| Formula | Theory | Remark | Result |
|---|---|---|---|
| cubic potassium zinc fluoride (100) covered by tetragonal barium titanate (100) | r2SCAN+rVV10 | - | interface separation energy 2.05 J/m²; minimum atom–atom distance between film and substrate 1.97 angstrom; dipole-induced potential shift at the interface -2.51 eV |
| cubic antiperovskite Sr3BiN(110) covered by tetragonal TiAlN2(001) [rock salt (100)] | r2SCAN+rVV10 | this method failed a lab check: work of separation | interface separation energy 0.59 J/m² |
| CuZn(110) on Al-ended Ti2AlN(0001) (211 MAX structure) | r2SCAN+rVV10 | - | work of interfacial separation per unit area 2.69 J/m²; work of adhesion W_ad (at most 2γ_metal) 2.69 J/m²; wetting angle 48 deg; interface distance d_int 2.08 angstrom |
| trirutile magnesium antimonate (100) covered by tetragonal titanium aluminide (110) | r2SCAN+rVV10 | this method failed a lab check: work of separation | interface separation energy 3.69 J/m² |